Simulation summary

Task: estimate the DFT (PBEsol) result for YGaN2 (P-4m2) (-1% biaxial strain in the (001) plane).
Answer: ε_zz (z normal to the (001) plane) 1.340 %

Q: What does DFT (PBEsol) give for tetragonal lithium calcium germanate (I-42m) (under biaxial strain of +4.5% in the (001) plane)?
A: The ε_zz (z normal to the (001) plane) is -5.000 %.

Task: estimate the r2SCAN meta-GGA result for tetragonal B2NP (P-4m2) (under biaxial strain of -0.5% in the (001) plane).
Answer: ε_zz (z normal to the (001) plane) 0.237 %

Q: What does DFT (PBEsol) give for Ca2ZnN2 (I4/mmm) (+1.6% biaxial strain in the (001) plane)?
A: The ε_zz (z normal to the (001) plane) is -0.558 %.

Q: What does DFT (PBEsol) give for tetragonal Cu2BaS2 (I4/mmm) (under biaxial strain of +2% in the (001) plane)?
A: The ε_zz (z normal to the (001) plane) is -1.673 %.

Task: estimate the DFT (PBEsol) result for tetragonal ordered Mg0.5Hg0.5S (P-4m2) (under biaxial strain of +2% in the (001) plane).
Answer: ε_zz (z normal to the (001) plane) -3.245 %

Task: estimate the DFT (PBEsol) result for rutile germanium(IV) oxide (P4_2/mnm) (under biaxial strain of +1.5% in the (001) plane).
Answer: ε_zz (z normal to the (001) plane) -0.881 %

Task: estimate the DFT (PBEsol) result for L10 CuAu (P4/mmm) (under biaxial strain of +1.5% in the (001) plane).
Answer: ε_zz (z normal to the (001) plane) -2.495 %

Task: estimate the DFT (PBEsol) result for tetragonal ordered Ga0.5Al0.5P (P-4m2) (under biaxial strain of +2% in the (001) plane) (remark: doubtful).
Answer: ε_zz (z normal to the (001) plane) -1.984 %

Task: estimate the DFT (PBEsol) result for tetragonal Al2InP2As (I-4m2) (under biaxial strain of +1.5% in the (001) plane).
Answer: ε_zz (z normal to the (001) plane) -1.626 %

Task: estimate the DFT (PBEsol) result for zinc blende gallium monoarsenide (under biaxial strain of +3% in the (001) plane) (remark: doubtful).
Answer: ε_zz (z normal to the (001) plane) -2.675 %

Task: estimate the DFT (PBEsol) result for MoSi2-type PdTi2 (under biaxial strain of -0.75% in the (001) plane).
Answer: ε_zz (z normal to the (001) plane) 1.041 %

Q: What does DFT (PBEsol) give for γ-CuTi (P4/nmm) (under biaxial strain of +3% in the (001) plane)?
A: The ε_zz (z normal to the (001) plane) is -2.942 %.

Task: estimate the DFT (PBEsol) result for zinc-blende ZnS (F-43m) (+2% biaxial strain in the (001) plane) (remark: doubtful).
Answer: ε_zz (z normal to the (001) plane) -2.500 %

Task: estimate the DFT (PBEsol) result for TaGa3 (I4/mmm) (-1.2% biaxial strain in the (001) plane).
Answer: ε_zz (z normal to the (001) plane) 0.578 %

Q: What does DFT (PBEsol) give for Sc2InN3 (I4/mmm) (-0.75% biaxial strain in the (001) plane)?
A: The ε_zz (z normal to the (001) plane) is 0.553 %.

Task: estimate the DFT (PBEsol) result for tetragonal ordered ZnS0.5Te0.5 (P-4m2) (under biaxial strain of +1.2% in the (001) plane).
Answer: ε_zz (z normal to the (001) plane) -1.448 %

Q: What does r2SCAN meta-GGA give for cristobalite-type BAsO4 (I-4) (+1% biaxial strain in the (001) plane)?
A: The ε_zz (z normal to the (001) plane) is -0.820 %.

Task: estimate the DFT (PBEsol) result for tetragonal B3N2As (I-4m2) (under biaxial strain of +1.6% in the (001) plane).
Answer: ε_zz (z normal to the (001) plane) -0.831 %

Q: What does DFT (PBEsol) give for tetragonal Hf2Ge (I4/mcm) (under biaxial strain of +1.5% in the (001) plane)?
A: The ε_zz (z normal to the (001) plane) is -0.926 %.

Q: What does DFT (PBEsol) give for tetragonal GaBP2 (P-4m2) (under biaxial strain of +1% in the (001) plane)?
A: The ε_zz (z normal to the (001) plane) is -0.641 %.

Q: What does DFT (PBEsol) give for tetragonal ordered AlAs0.5Sb0.5 (P-4m2) (under biaxial strain of -1% in the (001) plane)?
A: The ε_zz (z normal to the (001) plane) is 0.989 %.

Q: What does DFT (PBEsol) give for D022-Ga3Ti (under biaxial strain of -0.5% in the (001) plane)?
A: The ε_zz (z normal to the (001) plane) is 0.248 %.

Task: estimate the DFT (PBEsol) result for tetragonal Ga3NP2 (I-4m2) (under biaxial strain of +1.5% in the (001) plane) (remark: doubtful).
Answer: ε_zz (z normal to the (001) plane) -1.471 %

Task: estimate the DFT (PBEsol) result for rorisite (CaFCl) (P4/nmm) (+3% biaxial strain in the (001) plane).
Answer: ε_zz (z normal to the (001) plane) -3.503 %

Q: What does DFT (PBEsol) give for tetragonal AlGa2N3 (I-4m2) (under biaxial strain of -0.5% in the (001) plane)?
A: The ε_zz (z normal to the (001) plane) is 0.572 %.

Q: What does DFT (PBEsol) give for ScGaAl2N4 (P-42m) (+3.6% biaxial strain in the (001) plane)?
A: The ε_zz (z normal to the (001) plane) is -4.965 %.

Q: What does DFT (PBEsol) give for tetragonal PtNa2H4 (I4/mmm) (under biaxial strain of -1% in the (001) plane)?
A: The ε_zz (z normal to the (001) plane) is 0.568 %.

Q: What does DFT (PBEsol) give for Mg2ZnO3 (I4/mmm) (+1.5% biaxial strain in the (001) plane)?
A: The ε_zz (z normal to the (001) plane) is -1.145 %.

Task: estimate the DFT (PBEsol) result for Ti2Ag (I4/mmm) (+3% biaxial strain in the (001) plane).
Answer: ε_zz (z normal to the (001) plane) -4.335 %

Task: estimate the DFT (PBEsol) result for tetragonal Al2InN3 (I-4m2) (under biaxial strain of -4.5% in the (001) plane).
Answer: ε_zz (z normal to the (001) plane) 5.104 %

Q: What does DFT (PBEsol) give for beta-Sn (I41/amd) (+1% biaxial strain in the (001) plane)?
A: The ε_zz (z normal to the (001) plane) is -0.659 %.